DFT results

According to rev-vdW-DF2, CuC2N3 (Cmcm, #63) (remark: doubtful: it relaxed to a cell whose proportions differ from the given one's by over 8%) has an E_form of 0.30 eV atom⁻¹.